diamond cubic Si, aluminum on a lattice site complexed with an oxygen interstitial (Al_Si–O_i), charge 0, spin 1/2, about Cs symmetry, nucleus: Si with 4 Si at 2.35 to 2.36 Å, 3.64 Å from the atom with the most spin by PBEsol on HSE06 geometries (remark: this charge is never the stable one; probably depends on the cell's size; sensitive to the k-mesh) => spin-up minus spin-down electron count in the atom's Voronoi cell 0.032 electrons